Relaxed structures from a DFT study of the reaction O-H* + (O)2Zr(NEtMe)2* → (O)3Zr(NEtMe)* + HNEtMe (later ligand exchange; following O-H* + Zr(NEtMe)4 → O-Zr(NEtMe)3* + HNEtMe and then O-H* + O-Zr(NEtMe)3* → (O)2Zr(NEtMe)2* + HNEtMe; the grafted Zr is bonded to four O of the surface) on hydroxylated monoclinic ZrO2(-111), with 4.5 bridging OH per nm²

They can include metastable forms, forms that only their symmetry keeps from distorting, and reference structures, such as a clean host or a free molecule. Many lattices were held, and may come from another functional. Learned potentials proposed many of the starting structures, and made any amorphous part.

A slab (6 C, 26 H, 2 N, 78 O and 37 Zr atoms), relaxed in r2SCAN+rVV10 with the first 45 atoms held:
149
Lattice="11.9703 0 0 -4.9808 11.1149 0 0 0 27.5" pbc="T T F"
H 0.136 2.003 6.001
H 6.455 5.707 6.001
H 0.808 9.414 6
H 7.439 2.711 6.131
H 1.79 6.416 6.131
H -3.862 10.115 6.135
O -0.314 2.757 6.399
O 6.005 6.461 6.4
O 0.357 10.167 6.4
O 7.946 3.331 6.665
O 2.297 7.037 6.664
O -3.355 10.739 6.665
O 10.665 0.424 7.316
O 5.014 4.129 7.315
O -0.636 7.834 7.316
O 4.149 0.677 7.63
O 8.146 0.699 7.563
Zr 9.684 2.355 7.648
O -1.501 4.382 7.631
O 2.496 4.404 7.561
Zr 4.033 6.059 7.648
O -3.155 8.109 7.562
O 4.819 8.087 7.63
Zr -1.617 9.764 7.647
Zr 3.741 2.632 8.046
Zr -1.91 6.337 8.046
Zr 4.411 10.042 8.046
Zr 6.226 0.108 8.101
Zr 0.575 3.813 8.1
Zr 6.894 7.518 8.101
O 1.751 2.014 8.175
O 8.07 5.719 8.178
O 2.42 9.424 8.178
Zr 0.501 0.4 8.405
Zr 6.821 4.106 8.405
Zr 1.17 7.811 8.405
O 5.89 2.14 8.743
O 0.24 5.845 8.743
O 6.559 9.55 8.743
O -0.659 2.231 9.026
O 5.661 5.936 9.027
O 0.01 9.641 9.027
O 8.57 3.07 9.241
O 2.919 6.775 9.241
O -2.731 10.48 9.241
O 3.782 2.973 9.995
O -1.852 6.726 10.003
O 4.468 10.427 9.977
O 6.665 0.192 10.316
O 1.03 3.904 10.337
O 7.358 7.588 10.316
O 0.241 0.316 10.543
O 6.562 4.02 10.544
O 0.91 7.726 10.544
Zr 5.553 2.031 10.845
Zr 6.238 9.43 10.841
Zr -0.116 5.76 10.892
O -1.406 4.176 11.032
O 4.924 7.866 11.032
O 4.254 0.453 11.127
Zr -0.279 2.343 11.168
Zr 6.052 6.043 11.167
Zr 2.981 7.223 11.221
Zr 0.39 9.744 11.173
Zr 8.616 3.562 11.258
Zr -2.703 10.946 11.288
O 9.738 1.738 11.396
O 4.081 5.412 11.373
O -1.547 9.15 11.445
Zr 8.437 0.181 11.558
Zr 2.762 3.857 11.596
Zr -2.848 7.563 11.631
O 2.488 9.262 11.817
O 1.766 1.851 11.907
O 8.112 5.583 11.888
O 7.297 1.996 12.098
O 1.653 5.718 12.134
O -4.001 9.388 12.067
O 4.544 2.906 12.438
O 5.2 10.332 12.415
O -1.072 6.636 12.508
O -0.257 2.802 13.204
O 6.065 6.433 13.19
O 0.539 10.135 13.265
O 8.956 3.641 13.387
O 3.341 7.348 13.371
O -2.422 11.045 13.514
O 8.081 0.022 13.661
O 2.413 3.748 13.677
O -3.216 7.451 13.732
Zr 2.288 9.117 13.884
Zr 7.823 5.472 14.019
Zr 1.457 1.77 14.055
Zr 7.773 2.087 14.316
Zr 2.105 5.779 14.338
O 0.211 0.146 14.384
Zr 4.576 3.265 14.375
O 6.581 3.873 14.358
Zr -3.659 9.428 14.408
Zr 5.21 10.656 14.37
O 0.983 7.654 14.488
Zr -1.05 6.985 14.572
O 6.319 8.822 14.592
O 5.834 1.463 14.729
Zr -0.641 11.099 14.699
O 9.801 1.519 14.762
Zr -1.377 3.538 14.796
O 0.196 5.196 14.821
O 4.17 5.193 14.754
Zr 4.96 7.228 14.793
O -1.514 9.023 14.875
O 3.264 1.796 15.114
O -2.339 5.424 15.067
O 3.897 9.178 15.166
O 0.342 2.57 15.76
O 6.735 6.349 15.769
O 8.656 3.122 16.038
O 3.116 6.795 16.047
H 7.233 7.053 16.21
H 0.846 3.017 16.446
H 8.187 3.868 16.432
H 2.703 7.58 16.424
O -3.581 9.387 16.42
O -0.472 10.654 16.605
N -1.009 7.198 17.01
H -0.613 4.589 17.056
H 0.805 8.277 17.194
Zr -1.77 9.268 17.157
H 9.223 6.085 17.342
H 0.992 6.536 17.41
C 0.322 7.381 17.61
C -1.776 6.233 17.824
C -1.086 4.884 17.998
H -1.794 4.11 18.305
H -0.285 4.926 18.741
H 0.258 7.513 18.701
H -1.963 6.656 18.824
H 8.092 8.479 18.911
H 4.846 0.334 19.099
N -2.023 9.445 19.214
H 0.704 9.915 19.322
C -3.268 8.892 19.723
C 0.057 10.647 19.816
H -3.878 9.66 20.225
C -1.237 10.012 20.291
H -3.093 8.085 20.454
H 0.611 11.061 20.662
H -1.837 10.77 20.826
H -1.013 9.231 21.042

A slab (6 C, 26 H, 2 N, 78 O and 37 Zr atoms), relaxed in r2SCAN+rVV10 with the first 45 atoms held:
149
Lattice="11.9703 0 0 -4.9808 11.1149 0 0 0 27.5" pbc="T T F"
H 0.136 2.003 6.001
H 6.455 5.707 6.001
H 0.808 9.414 6
H 7.439 2.711 6.131
H 1.79 6.416 6.131
H -3.862 10.115 6.135
O -0.314 2.757 6.399
O 6.005 6.461 6.4
O 0.357 10.167 6.4
O 7.946 3.331 6.665
O 2.297 7.037 6.664
O -3.355 10.739 6.665
O 10.665 0.424 7.316
O 5.014 4.129 7.315
O -0.636 7.834 7.316
O 4.149 0.677 7.63
O 8.146 0.699 7.563
Zr 9.684 2.355 7.648
O -1.501 4.382 7.631
O 2.496 4.404 7.561
Zr 4.033 6.059 7.648
O -3.155 8.109 7.562
O 4.819 8.087 7.63
Zr -1.617 9.764 7.647
Zr 3.741 2.632 8.046
Zr -1.91 6.337 8.046
Zr 4.411 10.042 8.046
Zr 6.226 0.108 8.101
Zr 0.575 3.813 8.1
Zr 6.894 7.518 8.101
O 1.751 2.014 8.175
O 8.07 5.719 8.178
O 2.42 9.424 8.178
Zr 0.501 0.4 8.405
Zr 6.821 4.106 8.405
Zr 1.17 7.811 8.405
O 5.89 2.14 8.743
O 0.24 5.845 8.743
O 6.559 9.55 8.743
O -0.659 2.231 9.026
O 5.661 5.936 9.027
O 0.01 9.641 9.027
O 8.57 3.07 9.241
O 2.919 6.775 9.241
O -2.731 10.48 9.241
O 3.781 2.972 9.995
O -1.852 6.726 10.003
O 4.468 10.427 9.977
O 6.665 0.193 10.316
O 1.03 3.903 10.337
O 7.358 7.589 10.316
O 0.241 0.316 10.544
O 6.562 4.02 10.544
O 0.91 7.726 10.544
Zr 5.553 2.031 10.845
Zr 6.238 9.43 10.841
Zr -0.116 5.76 10.891
O -1.406 4.175 11.031
O 4.925 7.867 11.032
O 4.254 0.453 11.128
Zr -0.279 2.342 11.168
Zr 6.052 6.043 11.168
Zr 2.981 7.223 11.222
Zr 0.39 9.744 11.174
Zr 8.616 3.563 11.258
Zr -2.703 10.946 11.289
O 9.738 1.739 11.396
O 4.081 5.412 11.373
O -1.547 9.15 11.446
Zr 8.438 0.181 11.558
Zr 2.762 3.857 11.596
Zr -2.848 7.563 11.631
O 2.488 9.262 11.817
O 1.766 1.851 11.908
O 8.112 5.583 11.888
O 7.297 1.997 12.098
O 1.653 5.718 12.134
O -4.002 9.388 12.069
O 4.544 2.906 12.438
O 5.2 10.333 12.415
O -1.072 6.635 12.507
O -0.257 2.8 13.204
O 6.065 6.433 13.19
O 0.54 10.135 13.265
O 8.957 3.642 13.387
O 3.342 7.348 13.371
O -2.423 11.046 13.515
O 8.081 0.022 13.661
O 2.413 3.748 13.678
O -3.216 7.451 13.732
Zr 2.288 9.118 13.884
Zr 7.823 5.473 14.019
Zr 1.458 1.769 14.056
Zr 7.774 2.088 14.315
Zr 2.106 5.779 14.338
O 0.212 0.145 14.388
Zr 4.576 3.266 14.376
O 6.582 3.874 14.36
Zr -3.66 9.428 14.408
Zr 5.21 10.656 14.369
O 0.982 7.653 14.487
Zr -1.049 6.983 14.57
O 6.319 8.822 14.588
O 5.835 1.465 14.729
Zr -0.637 11.101 14.701
O 9.802 1.518 14.761
Zr -1.376 3.538 14.796
O 0.196 5.194 14.82
O 4.17 5.194 14.755
Zr 4.961 7.228 14.793
O -1.515 9.023 14.87
O 3.265 1.797 15.115
O -2.339 5.424 15.069
O 3.897 9.179 15.166
O 0.343 2.57 15.763
O 6.735 6.351 15.769
O 8.659 3.122 16.038
O 3.115 6.795 16.046
H 7.233 7.056 16.21
H 0.85 3.03 16.439
H 8.191 3.868 16.432
H 2.701 7.579 16.422
O -3.586 9.373 16.423
O -0.46 10.65 16.604
N -1.002 7.196 17.008
H -0.646 4.57 17.082
Zr -1.768 9.26 17.142
H 0.808 8.283 17.189
H 9.223 6.097 17.343
H 0.998 6.548 17.438
C 0.324 7.394 17.617
C -1.778 6.246 17.829
C -1.1 4.895 18.024
H -1.811 4.137 18.359
H 0.25 7.545 18.706
H -0.287 4.945 18.754
H -1.969 6.685 18.823
H -3.778 8.465 19.22
N -1.963 9.489 19.191
H -0.067 10.333 19.481
H -4.336 10.875 19.461
C -3.18 9.101 19.888
C -0.962 10.077 20.058
C -4.045 10.278 20.331
H -1.305 11.003 20.54
H -2.929 8.476 20.764
H 7.017 9.927 20.829
H -0.66 9.383 20.861
H -3.514 10.928 21.031

A slab (6 C, 26 H, 2 N, 78 O and 37 Zr atoms), relaxed in r2SCAN+rVV10 with the first 45 atoms held:
149
Lattice="11.9703 0 0 -4.9808 11.1149 0 0 0 27.5" pbc="T T F"
H 0.136 2.003 6.001
H 6.455 5.707 6.001
H 0.808 9.414 6
H 7.439 2.71 6.131
H 1.79 6.416 6.131
H -3.862 10.115 6.135
O -0.314 2.757 6.399
O 6.005 6.461 6.4
O 0.357 10.167 6.4
O 7.946 3.331 6.665
O 2.297 7.037 6.664
O -3.355 10.739 6.665
O 10.665 0.424 7.316
O 5.014 4.129 7.315
O -0.636 7.834 7.316
O 4.15 0.677 7.63
O 8.146 0.699 7.563
Zr 9.684 2.355 7.648
O -1.501 4.382 7.631
O 2.496 4.404 7.561
Zr 4.033 6.059 7.648
O -3.154 8.109 7.562
O 4.819 8.087 7.63
Zr -1.617 9.764 7.648
Zr 3.741 2.632 8.046
Zr -1.91 6.337 8.046
Zr 4.411 10.042 8.046
Zr 6.226 0.108 8.101
Zr 0.575 3.813 8.1
Zr 6.894 7.518 8.101
O 1.75 2.014 8.175
O 8.07 5.719 8.178
O 2.42 9.424 8.178
Zr 0.501 0.4 8.405
Zr 6.821 4.106 8.405
Zr 1.17 7.811 8.405
O 5.89 2.14 8.743
O 0.24 5.845 8.743
O 6.559 9.55 8.743
O -0.659 2.231 9.026
O 5.661 5.936 9.027
O 0.01 9.641 9.027
O 8.57 3.07 9.241
O 2.919 6.775 9.241
O -2.731 10.48 9.24
O 3.789 3.018 9.988
O -1.853 6.707 9.998
O 4.475 10.403 9.992
O 6.682 0.194 10.308
O 1.028 3.904 10.336
O 7.362 7.607 10.33
O 6.557 4.019 10.548
O 0.911 7.722 10.548
O 0.252 0.304 10.55
Zr 5.557 2.035 10.84
Zr 6.232 9.43 10.838
Zr -0.107 5.749 10.897
O 4.244 0.469 11.013
O 4.912 7.878 11.039
O -1.407 4.163 11.051
Zr -0.283 2.335 11.17
Zr 6.04 6.05 11.168
Zr 0.402 9.741 11.155
Zr 8.614 3.539 11.262
Zr 2.961 7.257 11.267
Zr -2.665 10.979 11.259
O 9.734 1.715 11.389
O 4.084 5.434 11.42
O -1.569 9.152 11.428
Zr 8.428 0.149 11.58
Zr 2.761 3.868 11.596
Zr -2.806 7.523 11.618
O 1.771 1.875 11.895
O 8.095 5.568 11.896
O 2.465 9.283 11.862
O 7.29 1.975 12.098
O 1.642 5.71 12.145
O -3.988 9.384 12.134
O 4.514 2.877 12.437
O -1.077 6.629 12.487
O 5.266 10.323 12.455
O -0.259 2.732 13.212
O 6.076 6.537 13.19
O 0.442 10.2 13.152
O 8.958 3.594 13.386
O 3.227 7.365 13.434
O -2.352 11.105 13.446
O 8.106 0.038 13.672
O 2.41 3.747 13.709
O -3.178 7.424 13.75
Zr 7.793 5.446 14.016
Zr 2.18 9.228 14.041
Zr 1.501 1.782 14.057
Zr -3.568 9.452 14.187
Zr 7.771 2.061 14.323
O 6.561 3.871 14.269
Zr 4.56 3.27 14.369
Zr 2.083 5.8 14.365
Zr 5.285 10.643 14.409
O 0.324 0.129 14.506
Zr -1.159 6.895 14.647
O 4.171 5.222 14.713
O 0.886 7.644 14.686
O 5.812 1.532 14.768
O 9.839 1.477 14.808
Zr -1.376 3.494 14.797
O 0.129 5.144 14.754
Zr 4.952 7.235 14.8
O 6.519 8.855 14.837
Zr -0.575 11.073 14.771
O -1.614 9.136 14.962
O 9.549 5.335 15.105
O 4.015 9.154 15.107
O 3.287 1.769 15.167
O 1.155 10.077 15.61
O 0.367 2.596 15.791
O 6.67 6.248 15.769
O 8.612 3.057 16.048
O 3.109 6.762 16.081
H 0.866 3.218 16.331
H 7.207 6.857 16.291
H 8.171 3.826 16.43
H 2.661 7.453 16.604
O -0.992 7.196 16.661
Zr 0.14 8.733 16.781
H -2.889 9.822 16.953
N -0.959 10.659 17.115
H 2.105 0.474 17.215
H 5.738 0.68 17.464
C -2.38 10.641 17.474
H 4.23 1.56 17.698
H 1.033 5.675 17.806
H 2.476 10.247 17.752
C 4.727 0.593 17.876
N 1.629 8.358 18.184
H 3.645 9.014 18.241
C 2.628 9.397 18.421
H -2.54 10.463 18.544
C 0.96 6.039 18.835
H 2.929 6.889 18.915
H -0.086 6.302 19.009
C 1.886 7.218 19.06
C 4.812 0.339 19.379
H 1.23 5.225 19.513
H 2.593 9.759 19.46
H 0.255 10.464 19.58
H 5.459 1.086 19.848
H 3.835 0.397 19.864
H 1.817 7.551 20.109

A slab (6 C, 26 H, 2 N, 78 O and 37 Zr atoms), relaxed in r2SCAN+rVV10 with the first 45 atoms held:
149
Lattice="11.9703 0 0 -4.9808 11.1149 0 0 0 27.5" pbc="T T F"
H 0.136 2.003 6.001
H 6.455 5.707 6.001
H 0.808 9.414 6
H 7.439 2.71 6.131
H 1.79 6.416 6.131
H -3.862 10.115 6.135
O -0.314 2.757 6.399
O 6.005 6.461 6.4
O 0.357 10.167 6.4
O 7.946 3.331 6.665
O 2.297 7.037 6.664
O -3.355 10.739 6.665
O 10.665 0.424 7.316
O 5.014 4.129 7.315
O -0.636 7.834 7.316
O 4.15 0.677 7.63
O 8.146 0.699 7.563
Zr 9.684 2.355 7.648
O -1.501 4.382 7.631
O 2.496 4.404 7.561
Zr 4.033 6.059 7.648
O -3.154 8.109 7.562
O 4.819 8.087 7.63
Zr -1.617 9.764 7.648
Zr 3.741 2.632 8.046
Zr -1.91 6.337 8.046
Zr 4.411 10.042 8.046
Zr 6.226 0.108 8.101
Zr 0.575 3.813 8.1
Zr 6.894 7.518 8.101
O 1.75 2.014 8.175
O 8.07 5.719 8.178
O 2.42 9.424 8.178
Zr 0.501 0.4 8.405
Zr 6.821 4.106 8.405
Zr 1.17 7.811 8.405
O 5.89 2.14 8.743
O 0.24 5.845 8.743
O 6.559 9.55 8.743
O -0.659 2.231 9.026
O 5.661 5.936 9.027
O 0.01 9.641 9.027
O 8.57 3.07 9.241
O 2.919 6.775 9.241
O -2.731 10.48 9.24
O 3.802 3.02 9.988
O -1.845 6.747 9.979
O 4.468 10.414 9.996
O 6.685 0.194 10.325
O 1.024 3.894 10.322
O 7.362 7.612 10.322
O 0.254 0.315 10.546
O 6.56 4.019 10.546
O 0.911 7.734 10.548
Zr 6.227 9.441 10.833
Zr 5.56 2.035 10.854
Zr -0.12 5.75 10.885
O 4.242 0.472 11.002
O -1.419 4.155 10.996
O 4.917 7.883 11.012
Zr -0.291 2.34 11.16
Zr 6.044 6.054 11.151
Zr 0.409 9.742 11.192
Zr 8.614 3.544 11.259
Zr 2.962 7.278 11.263
Zr -2.662 10.988 11.254
O 9.729 1.721 11.411
O 4.102 5.44 11.433
O -1.552 9.158 11.485
Zr 8.417 0.144 11.61
Zr 2.771 3.874 11.566
Zr -2.816 7.53 11.6
O 1.773 1.886 11.892
O 8.083 5.583 11.889
O 2.47 9.284 11.897
O 7.29 1.984 12.121
O 1.656 5.702 12.077
O -3.989 9.407 12.121
O 4.528 2.893 12.457
O -1.177 6.523 12.451
O 5.267 10.334 12.454
O -0.244 2.802 13.196
O 6.101 6.582 13.185
O 0.489 10.33 13.173
O 2.65 0.018 13.446
O 8.963 3.636 13.386
O 3.338 7.353 13.401
O 8.104 0.044 13.712
O 2.447 3.809 13.677
O -3.149 7.477 13.744
Zr 1.504 1.83 14.038
Zr 7.842 5.476 14.015
O 0.791 7.624 13.957
Zr 2.19 9.146 14.099
O 6.557 3.923 14.242
Zr -3.568 9.49 14.181
Zr 7.763 2.084 14.324
Zr 2.006 5.835 14.261
Zr 4.562 3.358 14.391
Zr 5.29 10.692 14.398
O 0.329 0.186 14.468
Zr -1.101 7.003 14.596
Zr 4.398 0.012 14.739
Zr 4.991 7.261 14.74
O 9.836 1.53 14.805
Zr -1.379 3.548 14.783
O 0.147 5.191 14.766
O 6.557 8.897 14.848
O 5.82 1.579 14.857
O 4.112 5.298 14.945
O 3.293 1.839 15.124
O -2.376 5.409 15.096
O -1.661 9.207 15.072
O 4.083 9.176 15.076
O 1.064 9.925 15.669
O 0.375 2.651 15.774
O 6.709 6.282 15.757
O 2.594 7.203 15.836
O 8.608 3.127 16.033
H 7.239 6.932 16.234
H 0.869 3.318 16.265
H 8.158 3.888 16.422
O -0.679 7.247 16.586
H 2.355 7.219 16.771
H -3.066 10.265 16.886
Zr -0.019 8.988 17.029
H 2.076 0.896 17.171
N -1.079 10.912 17.161
C -2.507 11.024 17.447
H 4.299 1.828 17.549
H 5.707 0.775 17.552
H 2.562 10.25 17.82
C 4.661 0.84 17.876
H -2.738 10.852 18.506
N 1.26 8.815 18.656
C 2.442 9.66 18.735
H 3.357 9.06 18.858
H -0.253 6.541 18.967
C 4.599 0.759 19.398
H 2.391 10.355 19.589
H -0.075 10.881 19.742
H 3.596 0.965 19.78
H 5.275 1.497 19.837
C -0.167 7.19 19.842
H -1.028 7.873 19.843
C 1.136 7.97 19.83
H 1.989 7.27 19.892
H -0.242 6.574 20.741
H 1.201 8.597 20.737

A slab (6 C, 26 H, 2 N, 78 O and 37 Zr atoms), relaxed in r2SCAN+rVV10 with the first 45 atoms held:
149
Lattice="11.9703 0 0 -4.9808 11.1149 0 0 0 27.5" pbc="T T F"
H 0.136 2.003 6.001
H 6.455 5.707 6.001
H 0.808 9.414 6
H 7.439 2.71 6.131
H 1.79 6.416 6.131
H -3.862 10.115 6.135
O -0.314 2.757 6.399
O 6.005 6.461 6.4
O 0.357 10.167 6.4
O 7.946 3.331 6.665
O 2.297 7.037 6.664
O -3.355 10.739 6.665
O 10.665 0.424 7.316
O 5.014 4.129 7.315
O -0.636 7.834 7.316
O 4.15 0.677 7.63
O 8.146 0.699 7.563
Zr 9.684 2.355 7.648
O -1.501 4.382 7.631
O 2.496 4.404 7.561
Zr 4.033 6.059 7.648
O -3.154 8.109 7.562
O 4.819 8.087 7.63
Zr -1.617 9.764 7.648
Zr 3.741 2.632 8.046
Zr -1.91 6.337 8.046
Zr 4.411 10.042 8.046
Zr 6.226 0.108 8.101
Zr 0.575 3.813 8.1
Zr 6.894 7.518 8.101
O 1.75 2.014 8.175
O 8.07 5.719 8.178
O 2.42 9.424 8.178
Zr 0.501 0.4 8.405
Zr 6.821 4.106 8.405
Zr 1.17 7.811 8.405
O 5.89 2.14 8.743
O 0.24 5.845 8.743
O 6.559 9.55 8.743
O -0.659 2.231 9.026
O 5.661 5.936 9.027
O 0.01 9.641 9.027
O 8.57 3.07 9.241
O 2.919 6.775 9.241
O -2.731 10.48 9.24
O 3.796 3.022 9.998
O -1.848 6.73 9.98
O 4.476 10.417 9.993
O 6.683 0.203 10.321
O 1.028 3.898 10.33
O 7.356 7.606 10.315
O 6.553 4.012 10.54
O 0.256 0.319 10.55
O 0.909 7.724 10.552
Zr 6.222 9.437 10.832
Zr 5.552 2.04 10.863
Zr -0.114 5.748 10.891
O 4.242 0.477 11.001
O -1.413 4.155 11.024
O 4.913 7.876 11.028
Zr 6.048 6.04 11.125
Zr -0.28 2.342 11.172
Zr 0.401 9.746 11.179
Zr 8.615 3.538 11.256
Zr 2.959 7.252 11.268
Zr -2.662 10.998 11.26
O 9.734 1.718 11.404
O 4.099 5.435 11.433
O -1.56 9.162 11.459
Zr 8.425 0.156 11.591
Zr 2.768 3.868 11.6
Zr -2.815 7.528 11.592
O 1.776 1.898 11.904
O 8.088 5.564 11.868
O 2.481 9.277 11.851
O 7.288 1.986 12.12
O 1.645 5.695 12.113
O -3.991 9.403 12.097
O 4.526 2.9 12.49
O -1.157 6.563 12.453
O 5.266 10.321 12.462
O -0.246 2.77 13.213
O 6.103 6.549 13.153
O 0.487 10.293 13.161
O 2.635 0.034 13.443
O 8.951 3.62 13.391
O 3.3 7.335 13.445
O 8.118 0.039 13.685
O 2.458 3.799 13.731
O -3.213 7.434 13.713
Zr 7.848 5.445 14.003
Zr 2.209 9.187 14.015
Zr 1.514 1.802 14.069
O 0.805 7.632 14.126
Zr -3.573 9.488 14.138
Zr 7.748 2.073 14.335
O 6.525 3.92 14.274
Zr 1.976 5.836 14.339
Zr 4.541 3.332 14.438
Zr 5.273 10.665 14.415
O 0.314 0.161 14.486
Zr -1.163 7.008 14.595
Zr 5.063 7.26 14.68
O 9.823 1.501 14.816
O 5.81 1.564 14.843
Zr -1.378 3.534 14.793
O 0.1 5.166 14.753
O 6.533 8.871 14.812
O -1.669 9.146 14.842
Zr -0.549 11.022 14.823
O -2.402 5.394 15.106
O 4.046 5.362 15.059
O 4.054 9.112 15.102
O 3.3 1.781 15.183
O 1.227 9.95 15.624
O 6.721 6.276 15.742
O 0.362 2.623 15.787
O 8.6 3.111 16.034
H 7.267 6.911 16.221
O 2.114 7.055 16.202
H 0.859 3.23 16.347
H 8.153 3.872 16.425
O -0.822 7.302 16.598
H 2.709 6.735 16.89
Zr 0.536 8.578 16.973
H -2.667 9.512 16.983
N -0.822 10.502 17.1
H 2.171 0.154 17.312
H 5.838 0.56 17.513
H 4.321 1.454 17.541
C -2.218 10.357 17.513
C 4.793 0.502 17.84
H 2.866 9.752 18.001
H -2.319 10.139 18.584
N 1.37 8.53 18.848
C 2.598 9.294 18.964
H -0.343 6.433 19.143
H 3.448 8.661 19.267
C 4.744 0.403 19.364
H -1.138 7.897 19.724
H 2.514 10.107 19.703
H 0.112 10.538 19.701
H 3.736 0.565 19.753
H 5.39 1.171 19.799
C -0.349 7.172 19.95
C 0.996 7.866 20.076
H 1.77 7.134 20.368
H -0.615 6.665 20.881
H 0.956 8.603 20.899

A slab (6 C, 26 H, 2 N, 78 O and 37 Zr atoms), relaxed in r2SCAN+rVV10 with the first 45 atoms held:
149
Lattice="11.9703 0 0 -4.9808 11.1149 0 0 0 27.5" pbc="T T F"
H 0.136 2.003 6.001
H 6.455 5.707 6.001
H 0.808 9.414 6
H 7.439 2.71 6.131
H 1.79 6.416 6.131
H -3.862 10.115 6.135
O -0.314 2.757 6.399
O 6.005 6.461 6.4
O 0.357 10.167 6.4
O 7.946 3.331 6.665
O 2.297 7.037 6.664
O -3.355 10.739 6.665
O 10.665 0.424 7.316
O 5.014 4.129 7.315
O -0.636 7.834 7.316
O 4.15 0.677 7.63
O 8.146 0.699 7.563
Zr 9.684 2.355 7.648
O -1.501 4.382 7.631
O 2.496 4.404 7.561
Zr 4.033 6.059 7.648
O -3.154 8.109 7.562
O 4.819 8.087 7.63
Zr -1.617 9.764 7.648
Zr 3.741 2.632 8.046
Zr -1.91 6.337 8.046
Zr 4.411 10.042 8.046
Zr 6.226 0.108 8.101
Zr 0.575 3.813 8.1
Zr 6.894 7.518 8.101
O 1.75 2.014 8.175
O 8.07 5.719 8.178
O 2.42 9.424 8.178
Zr 0.501 0.4 8.405
Zr 6.821 4.106 8.405
Zr 1.17 7.811 8.405
O 5.89 2.14 8.743
O 0.24 5.845 8.743
O 6.559 9.55 8.743
O -0.659 2.231 9.026
O 5.661 5.936 9.027
O 0.01 9.641 9.027
O 8.57 3.07 9.241
O 2.919 6.775 9.241
O -2.731 10.48 9.24
O 3.796 3.023 9.997
O -1.848 6.73 9.98
O 4.476 10.417 9.993
O 6.683 0.203 10.321
O 1.028 3.898 10.33
O 7.356 7.606 10.315
O 6.553 4.013 10.54
O 0.256 0.319 10.55
O 0.909 7.724 10.551
Zr 6.222 9.438 10.832
Zr 5.552 2.04 10.863
Zr -0.114 5.748 10.891
O 4.242 0.477 11.001
O -1.413 4.156 11.022
O 4.914 7.876 11.027
Zr 6.048 6.041 11.126
Zr -0.28 2.343 11.172
Zr 0.402 9.746 11.179
Zr 8.616 3.538 11.256
Zr 2.959 7.252 11.268
Zr -2.661 10.998 11.26
O 9.735 1.718 11.404
O 4.099 5.435 11.433
O -1.559 9.162 11.46
Zr 8.425 0.156 11.591
Zr 2.768 3.868 11.6
Zr -2.815 7.528 11.592
O 1.776 1.898 11.905
O 8.088 5.565 11.868
O 2.482 9.277 11.851
O 7.289 1.986 12.119
O 1.645 5.694 12.112
O -3.99 9.404 12.097
O 4.526 2.899 12.49
O -1.158 6.562 12.454
O 5.265 10.32 12.462
O -0.245 2.772 13.213
O 6.105 6.551 13.153
O 0.488 10.294 13.16
O 2.636 0.034 13.443
O 8.952 3.621 13.391
O 3.303 7.336 13.445
O 8.118 0.039 13.685
O 2.459 3.8 13.731
O -3.211 7.436 13.713
Zr 7.851 5.446 14.003
Zr 2.209 9.186 14.015
Zr 1.516 1.803 14.069
O 0.805 7.631 14.115
Zr -3.572 9.489 14.138
Zr 7.749 2.074 14.334
O 6.526 3.921 14.271
Zr 1.976 5.837 14.338
Zr 4.541 3.334 14.438
Zr 5.273 10.666 14.415
O 0.315 0.162 14.484
Zr -1.159 7.01 14.597
Zr 5.064 7.261 14.68
O 9.824 1.502 14.816
O 5.811 1.566 14.843
Zr -1.377 3.535 14.793
O 0.102 5.167 14.757
O 6.535 8.872 14.814
O -1.668 9.147 14.845
Zr -0.548 11.024 14.821
O -2.4 5.395 15.105
O 4.047 5.363 15.059
O 4.055 9.113 15.102
O 3.301 1.782 15.182
O 1.225 9.948 15.623
O 6.723 6.275 15.742
O 0.363 2.621 15.788
O 8.6 3.112 16.034
H 7.268 6.907 16.226
O 2.113 7.063 16.197
H 0.861 3.224 16.351
H 8.153 3.873 16.425
O -0.814 7.305 16.601
H 2.709 6.75 16.887
Zr 0.538 8.585 16.98
H -2.68 9.552 16.968
N -0.818 10.511 17.101
H 2.189 0.191 17.319
H 5.854 0.55 17.526
H 4.347 1.462 17.547
C -2.217 10.383 17.51
C 4.806 0.503 17.846
H 2.817 9.851 17.978
H -2.324 10.152 18.578
N 1.401 8.548 18.844
C 2.595 9.368 18.94
H -0.105 6.298 19.162
H 3.48 8.771 19.213
C 4.744 0.399 19.369
H -1.036 7.685 19.727
H 2.492 10.166 19.693
H 0.091 10.526 19.704
H 3.737 0.577 19.752
H 5.401 1.152 19.814
C -0.181 7.042 19.961
C 1.094 7.857 20.075
H 1.934 7.2 20.363
H -0.396 6.521 20.896
H 0.993 8.588 20.898
